DFT results

PBEsol ΔSCF on r²SCAN+rVV10 geometries run on a-SiO₂ functionalized with OH at 4.1 groups/nm², Cl atom (in ClSi; bonded to Si) of the adsorbed product of the step O-H* + (O)2SiCl2* → (O)3SiCl* + HCl (earlier: SiCl4 binds at O-H and loses Cl as HCl, then the grafted group loses Cl as HCl to another O-H), 0.69 nm⁻² coverage (remark: not checked against measurements; one small patch, and a learned potential made the glass; the surface is metastable, as it has a lower form; the product may have lower forms) finished: Cl 2p3/2 core-level shift with respect to Si-bound Cl in gaseous SiCl₄ = -0.96 eV